PET-OMat-S (machine-learned potential) gives orthorhombic Mg₄SSeTe₂ (space group Amm2) a lowest zone-centre optic mode frequency (negative when imaginary) of 36.97 cm^-1.